* alpha-quartz SiO2 (P3221), C_O center, net spin 1 μB at charge +1 and 2 μB at charge 0, in a metastable form at charge 0: HISS (remark: one charge is never the lowest (negative U); one vibration describes it poorly; such values missed their lab check) Huang–Rhys factor S for relaxation in charge state +1 from the geometry of charge state 0 97, effective mode energy in charge state +1, one-dimensional +1/0 configuration coordinate 24 meV, effective mode energy in charge state 0, one-dimensional +1/0 configuration coordinate 15 meV, free-to-bound emission linewidth at 0 K (hole capture in charge state 0) 0.53 eV
* baddeleyite-type HfO2, Ni_Hf center, net spin 2 μB at charge -2 and 1 μB at charge -3: r2SCAN (remark: one vibration describes it poorly; from an extrapolated curve; such values missed their lab check) Huang–Rhys factor S for relaxation in charge state -3 from the geometry of charge state -2 71
* diamond cubic Si, Au_i center, net spin 0 μB at charge +1 and 1 μB at charge 0: r2SCAN (remark: one charge is never the lowest (negative U); one vibration describes it poorly; from an extrapolated curve; such values missed their lab check) Huang–Rhys factor S for relaxation in charge state 0 from the geometry of charge state +1 15